Calculated properties

Formula	Symmetry	Theory	Remark	ΔE_mix vs. I4/mmm Pd4Cu and I4/mmm Ni4Cu [meV atom⁻¹]
Ni2Pd2Cu	Cmcm	LDA	doubtful: it includes the strain energy of another functional's geometry	54.39